First-principles data

When rhombohedral Pb<sub>2</sub>Bi<sub>3</sub>LaSn<sub>2</sub>O<sub>12</sub> in #146 is calculated with PBEsol, the ΔE<sub>f</sub> is -1.65 eV per atom.
We ran r2SCAN+D3(BJ)-ATM on orthorhombic GaCu<sub>2</sub>Ca<sub>2</sub> in #71 and found that its ΔE<sub>f</sub> is -0.30 eV per atom.
We ran HSE06 on Al2SeSTe in #9 and found that its ΔE<sub>f</sub> is -0.94 eV per atom.
When an isolated sheet of monoclinic Ta<sub>2</sub>PdTe<sub>6</sub> in #12 (thickness 1 layer) is calculated with HSE06 (remark: doubtful: it includes the strain energy of another functional's geometry), the ΔE<sub>f</sub> is -0.47 eV per atom.
When monoclinic ordered Na<sub>1.5</sub>Li<sub>0.5</sub>MnBr<sub>2</sub>Cl<sub>2</sub> in #6 is calculated with MACE-MPA-0 (machine-learned potential), the ΔE<sub>f</sub> is -1.51 eV per atom.
We ran r2SCAN on trigonal Ni<sub>2</sub>CoWSi<sub>5</sub> in #156 and found that its ΔE<sub>f</sub> is -0.25 eV per atom.
When tetragonal Ni<sub>3</sub>Fe<sub>3</sub>CoMn in #107 is calculated with HSE06 (remark: doubtful: it includes the strain energy of another functional's geometry), the ΔE<sub>f</sub> is -0.09 eV per atom.
We ran PET-OMat-S (machine-learned potential) on Ca3NiIn3Ge2 in P-62m and found that its ΔE<sub>f</sub> is -0.48 eV per atom.
We ran MACE-MPA-0 (machine-learned potential) on trigonal Pt<sub>2</sub>NiI<sub>9</sub> in #150 and found that its ΔE<sub>f</sub> is -0.19 eV per atom.
We ran PET-OMat-S (machine-learned potential) on cubic Ru<sub>6</sub>Hf<sub>2</sub>C in #225 and found that its ΔE<sub>f</sub> is -0.36 eV per atom.
We ran r2SCAN-L on ScTa3Nb5 in Imm2 (remark: doubtful: it includes the strain energy of another functional's geometry) and found that its ΔE<sub>f</sub> is 0.08 eV per atom.
When monoclinic ordered Sn<sub>0.75</sub>Si<sub>0.75</sub>Ge<sub>0.5</sub>C in #8 is calculated with r2SCAN, the ΔE<sub>f</sub> is 0.51 eV per atom.